Simulation summary

an independent-particle absorption spectrum (r²SCAN+rVV10, shifted to HSE06's gap) predicts that BaS₂ in I4/mcm has an optical anisotropy Δn (589 nm) of 0.197, a refractive index n (λ = 589 nm) of 2.34 and a calculated optical absorption edge minus bandgap of 0.54 eV.
an independent-particle absorption spectrum (r²SCAN+rVV10, shifted to HSE06's gap) predicts that NaCl-type BaS has an optical anisotropy Δn (589 nm) of 0.000, a refractive index n (λ = 589 nm) of 2.19 and a calculated optical absorption edge minus bandgap of 0.13 eV. As measured, it has a refractive index of 2.16 (at 590 nm).
an independent-particle absorption spectrum (r²SCAN+rVV10, shifted to HSE06's gap) predicts that KCu3Te2 in C2/m has an optical anisotropy Δn (589 nm) of 0.518, a refractive index n (λ = 589 nm) of 3.47 and a calculated optical absorption edge minus bandgap of 0.45 eV.
an independent-particle absorption spectrum (r²SCAN+rVV10, shifted to HSE06's gap) gives Cs₃Sb₂Br₉ in P3̄m1 an optical anisotropy Δn (589 nm) of 0.019, a refractive index n (λ = 589 nm) of 2.44 and a calculated optical absorption edge minus bandgap of 0.04 eV.
an independent-particle absorption spectrum (r²SCAN, shifted to HSE06's gap) predicts that rutile TiO₂ has an optical anisotropy Δn (589 nm) of 0.202, a refractive index n (λ = 589 nm) of 2.57 and a calculated optical absorption edge minus bandgap of 0.50 eV. In experiments on it, the size of the birefringence is 0.287 (rutile, visible) and the refractive index is 2.616 (rutile, at 589 nm, lower of two principal indices).
an independent-particle absorption spectrum (r²SCAN+rVV10, shifted to HSE06's gap) predicts that PtSc₆Br₁₀ in P1̄ has an optical anisotropy Δn (589 nm) of 0.567, a refractive index n (λ = 589 nm) of 2.43 and a calculated optical absorption edge minus bandgap of 0.14 eV.
an independent-particle absorption spectrum (r²SCAN, shifted to HSE06's gap) predicts that Hg₇Sb₂OF₁₄ in P1 has an optical anisotropy Δn (589 nm) of 0.520, a refractive index n (λ = 589 nm) of 2.02 and a calculated optical absorption edge minus bandgap of 0.02 eV.
an independent-particle absorption spectrum (r²SCAN+rVV10, shifted to HSE06's gap) gives Ga₃SbTe₂ in P3m1 an optical anisotropy Δn (589 nm) of 0.292, a refractive index n (λ = 589 nm) of 3.88 and a calculated optical absorption edge minus bandgap of 0.17 eV.
an independent-particle absorption spectrum (r²SCAN+rVV10, shifted to HSE06's gap) predicts that SnC₂O₄ in C2/c has an optical anisotropy Δn (589 nm) of 0.146, a refractive index n (λ = 589 nm) of 1.90 and a calculated optical absorption edge minus bandgap of 0.02 eV.
DFT (r2SCAN) gives SrSb in P6₃/mmc (gap: own, wavelength: 589, thickness: 500) an optical anisotropy Δn (589 nm) of 0.236.
an independent-particle absorption spectrum (r²SCAN+rVV10, shifted to HSE06's gap) predicts that Sn₃SiS₂F₆ in P31m has an optical anisotropy Δn (589 nm) of 0.217, a refractive index n (λ = 589 nm) of 2.58 and a calculated optical absorption edge minus bandgap of 0.41 eV.
an independent-particle absorption spectrum (r²SCAN+rVV10, shifted to HSE06's gap) gives KCuSe in P6₃/mmc an optical anisotropy Δn (589 nm) of 0.612, a refractive index n (λ = 589 nm) of 2.54 and a calculated optical absorption edge minus bandgap of 0.00 eV.